Calculated properties

NaCuSc2Se4 (Cmcm) by r²SCAN → V$_{zz}$ at the Na nucleus 0.32 ×10²¹ V/m², asymmetry parameter of the electric field gradient at Na 0.91, absolute value of the nuclear quadrupole coupling constant of sodium 0.814 MHz, highest pure quadrupole resonance frequency of sodium 0.460 MHz, V$_{zz}$ at the Cu nucleus 2.75 ×10²¹ V/m², asymmetry parameter of the electric field gradient at Cu 0.61